1. rearranged form of bare monoclinic HfO2(001), after replacing 5.7 O per nm² by 2 Br each, reaction O(surface) + 2 HBr(g) → 2 Br(surface) + H2O(g), 1.05 nm² cell: RPBE//r2SCAN+rVV10 (remark: not checked against measurements; a rebuilt layer, which a real surface needn't reach) mean differential reaction energy over the range from zero to this coverage -0.49 eV, average reaction energy from 2.8 per nm² to this coverage -0.06 eV
2. clean Cu(110) surface after uptake of 16.7 F atoms/nm², reaction 1/2 F2(g) → F(surface), in-plane supercell area: 0.72 nm2: r2SCAN+rVV10 (remark: this method missed its lab check; a rebuilt layer, which a real surface needn't reach) mean differential reaction energy over the range from zero to this coverage -3.03 eV, average reaction energy from 11.2 per nm² to this coverage -2.80 eV
3. clean Al(100) surface after uptake of 9.4 H atoms/nm², reaction H(g) → H(surface), in-plane supercell area: 1.27 nm2: r2SCAN+rVV10 (remark: this method missed its lab check) mean differential reaction energy over the range from zero to this coverage -2.39 eV
4. Si(111) with one Cl on every top Si atom after Cl→F exchange of 2.6 per nm², reaction Cl(surface) + 1/2 F2(g) → F(surface) + 1/2 Cl2(g), in-plane supercell area: 1.15 nm2: rev-vdW-DF2//r2SCAN+rVV10 (remark: r2SCAN+rVV10 missed its lab check on metals) mean differential reaction energy over the range from zero to this coverage -1.99 eV
5. initially bare α-quartz SiO2(0001), closed by siloxane bridges, after adsorbing 3.5 HBr per nm², reaction HBr(g) → HBr(surface, split or whole), 1.44 nm² cell: r2SCAN+rVV10 (remark: not checked against measurements; a rebuilt layer, which a real surface needn't reach) mean differential reaction energy over the range from zero to this coverage -0.70 eV, average reaction energy from 2.8 per nm² to this coverage -1.07 eV